First-principles data

compound & method & density of states within about 0.2 eV of the Fermi energy [states/eV per atom] & spin polarization near the Fermi level [%] & maximum spin magnetic moment on a single atom [Bohr magnetons] \\
\hline
cubic calcium ruthenium trioxide & SCAN+rVV10 & 0.201 & -96.19 & 1.377 \\